In₆N₄PAs (P3m1)
functional: r²SCAN
elastic constant C44: 32.38 GPa
Poisson's ratio (Hill average): 0.330
Vickers hardness (empirical estimate): 5.665 GPa
longitudinal speed of sound in a polycrystal: 4.876 km/s
transverse speed of sound in a polycrystal: 2.457 km/s
elastic Debye temperature: 307.7 K

Mn14FeCo (P4/mmm)
functional: MACE-MPA-0 (machine-learned potential)
elastic constant C44: 118.8 GPa
Poisson's ratio (Hill average): 0.287
longitudinal speed of sound in a polycrystal: 5.359 km/s
transverse speed of sound in a polycrystal: 2.931 km/s
elastic Debye temperature: 436.6 K

Co₂InAsP (Fmm2)
functional: MACE-MPA-0 (machine-learned potential)
remark: doubtful: it relaxed to a cell whose proportions differ from the given one's by over 8%
elastic constant C44: 10.15 GPa
Poisson's ratio (Hill average): 0.425
longitudinal speed of sound in a polycrystal: 3.717 km/s
transverse speed of sound in a polycrystal: 1.343 km/s
elastic Debye temperature: 182.7 K

Sr2In (P-62m)
functional: GGA-PBEsol
elastic constant C44: 16.57 GPa
Poisson's ratio (Hill average): 0.311
longitudinal speed of sound in a polycrystal: 2.929 km/s
transverse speed of sound in a polycrystal: 1.535 km/s
elastic Debye temperature: 151.3 K

Ni₂Co₅Fe₂Si (P4/mmm)
functional: PET-OMat-S (machine-learned potential)
elastic constant C44: 108.2 GPa
Poisson's ratio (Hill average): 0.323
longitudinal speed of sound in a polycrystal: 5.909 km/s
transverse speed of sound in a polycrystal: 3.021 km/s
elastic Debye temperature: 453.3 K

Pb₅S₂Se₂Te (R3m)
functional: PET-OMat-S (machine-learned potential)
elastic constant C44: 36.53 GPa
Poisson's ratio (Hill average): 0.282
longitudinal speed of sound in a polycrystal: 3.135 km/s
transverse speed of sound in a polycrystal: 1.727 km/s
elastic Debye temperature: 184.8 K

Hg₃Cd₃S₂Se₄ (P3m1)
functional: Stillinger-Weber (force field)
elastic constant C44: 23.96 GPa
Poisson's ratio (Hill average): 0.295
longitudinal speed of sound in a polycrystal: 3.682 km/s
transverse speed of sound in a polycrystal: 1.984 km/s
elastic Debye temperature: 220.1 K

BiLuC₃N₆ (R3)
functional: MACE-MPA-0 (machine-learned potential)
elastic constant C44: 24.03 GPa
Poisson's ratio (Hill average): 0.385
longitudinal speed of sound in a polycrystal: 4.731 km/s
transverse speed of sound in a polycrystal: 2.049 km/s
elastic Debye temperature: 272.8 K

IrCuLa₂As₂O₂ (P4̄m2)
functional: MACE-MPA-0 (machine-learned potential)
elastic constant C44: 31.67 GPa
Poisson's ratio (Hill average): 0.338
longitudinal speed of sound in a polycrystal: 4.019 km/s
transverse speed of sound in a polycrystal: 1.987 km/s
elastic Debye temperature: 253.2 K

CrNb₈ (I4/mmm)
functional: GFN1-xTB (tight binding)
elastic constant C44: 52.53 GPa
Poisson's ratio (Hill average): 0.330
longitudinal speed of sound in a polycrystal: 4.446 km/s
transverse speed of sound in a polycrystal: 2.237 km/s
elastic Debye temperature: 285.1 K

Pt₅CoFe (R3m)
functional: PET-OMat-S (machine-learned potential)
elastic constant C44: 55.00 GPa
Poisson's ratio (Hill average): 0.324
longitudinal speed of sound in a polycrystal: 4.076 km/s
transverse speed of sound in a polycrystal: 2.079 km/s
elastic Debye temperature: 283.6 K

B2 RuSc (Pm3̄m)
functional: WC
elastic constant C44: 49.97 GPa
Poisson's ratio (Hill average): 0.334
longitudinal speed of sound in a polycrystal: 5.627 km/s
transverse speed of sound in a polycrystal: 2.809 km/s
elastic Debye temperature: 372.3 K

In₂SrAs₂ (R3̄m)
functional: SevenNet-l3i5 (machine-learned potential)
elastic constant C44: 16.65 GPa
Poisson's ratio (Hill average): 0.283
longitudinal speed of sound in a polycrystal: 3.540 km/s
transverse speed of sound in a polycrystal: 1.946 km/s
elastic Debye temperature: 209.1 K

ScYS (P4/nmm)
functional: PET-MAD-S 1.6 (machine-learned potential)
elastic constant C44: 50.29 GPa
Poisson's ratio (Hill average): 0.237
longitudinal speed of sound in a polycrystal: 4.652 km/s
transverse speed of sound in a polycrystal: 2.732 km/s
elastic Debye temperature: 328.0 K

SnFeBiSrO₆ (R3), on the lattice of SrBiFeTiO6
functional: r²SCAN
elastic constant C44: 78.71 GPa
largest spin moment on one atom: 4.038 μB
Poisson's ratio (Hill average): 0.317
longitudinal speed of sound in a polycrystal: 6.008 km/s
transverse speed of sound in a polycrystal: 3.109 km/s
elastic Debye temperature: 448.1 K

In₆PdCa (P4/mmm)
functional: PET-OMAD-S (machine-learned potential)
elastic constant C44: 13.94 GPa
Poisson's ratio (Hill average): 0.372
longitudinal speed of sound in a polycrystal: 3.238 km/s
transverse speed of sound in a polycrystal: 1.463 km/s
elastic Debye temperature: 168.3 K

AgNi₃Co₄ (P4̄m2)
functional: MACE-MPA-0 (machine-learned potential)
elastic constant C44: 110.4 GPa
Poisson's ratio (Hill average): 0.293
longitudinal speed of sound in a polycrystal: 5.664 km/s
transverse speed of sound in a polycrystal: 3.067 km/s
elastic Debye temperature: 446.9 K

Ta2Co2Ag (P4/mbm)
functional: PET-OMat-S (machine-learned potential)
elastic constant C44: 80.73 GPa
Poisson's ratio (Hill average): 0.331
longitudinal speed of sound in a polycrystal: 4.638 km/s
transverse speed of sound in a polycrystal: 2.330 km/s
elastic Debye temperature: 316.1 K

UCu2Si2 (P4/nmm)
functional: PET-OMat-S (machine-learned potential)
elastic constant C44: 62.85 GPa
Poisson's ratio (Hill average): 0.305
longitudinal speed of sound in a polycrystal: 4.652 km/s
transverse speed of sound in a polycrystal: 2.465 km/s
elastic Debye temperature: 327.1 K

Zn₆AgTi (P4/mmm)
functional: PET-MAD-S 1.6 (machine-learned potential)
elastic constant C44: 54.29 GPa
Poisson's ratio (Hill average): 0.318
longitudinal speed of sound in a polycrystal: 4.346 km/s
transverse speed of sound in a polycrystal: 2.246 km/s
elastic Debye temperature: 305.0 K

RhFeTi₄ (P4/mmm)
functional: PET-OMat-S (machine-learned potential)
elastic constant C44: 64.08 GPa
Poisson's ratio (Hill average): 0.309
longitudinal speed of sound in a polycrystal: 6.045 km/s
transverse speed of sound in a polycrystal: 3.180 km/s
elastic Debye temperature: 431.2 K

InNi₂AgSb (P3m1)
functional: PET-OMat-S (machine-learned potential)
elastic constant C44: 41.93 GPa
Poisson's ratio (Hill average): 0.328
longitudinal speed of sound in a polycrystal: 4.194 km/s
transverse speed of sound in a polycrystal: 2.122 km/s
elastic Debye temperature: 272.8 K

Ru₃V₂Y (P4/mmm)
functional: MACE-MPA-0 (machine-learned potential)
elastic constant C44: 51.02 GPa
Poisson's ratio (Hill average): 0.331
longitudinal speed of sound in a polycrystal: 5.468 km/s
transverse speed of sound in a polycrystal: 2.749 km/s
elastic Debye temperature: 365.8 K

Hf2Rh (I4/mmm)
functional: SevenNet-0 (machine-learned potential)
elastic constant C44: 14.05 GPa
Poisson's ratio (Hill average): 0.434
longitudinal speed of sound in a polycrystal: 3.721 km/s
transverse speed of sound in a polycrystal: 1.270 km/s
elastic Debye temperature: 161.3 K
measured: Hf2Rh (Ti2Ni type, Fd-3m): Debye temperature = 178 K (calorimetric, annealed 2 h at 1300 °C, low-temperature specific heat)